| Compound | Theory | Electronic permittivity by r2SCAN |
|---|---|---|
| johachidolite AlCaB3O7 | r2SCAN | 3.00 |